Calculations on the wurtzite Si₀.₅Ge₀.₅(112̄0) surface (11.9 Å film, hydrogen-capped) with DFT (r2SCAN) (remark: doubtful: it includes the strain energy of another functional's geometry) yield a surface energy relative to the bulk and H2 molecules of 0.243 J/m². Calculations on the rock-salt indium nitride(001) surface (9.3 Å film) with DFT (PBEsol) (remark: doubtful) yield a work function of 4.33 eV. With DFT (LDA), we obtain for the CuAl2-type Zr₂Rh(101) surface (10.5 Å film) a work function of 3.97 eV. With PBEsol+D3, we obtain for the antifluorite lithium selenide(111) surface [Fm3̄m] (13.7 Å film) a surface energy of 0.59 J/m².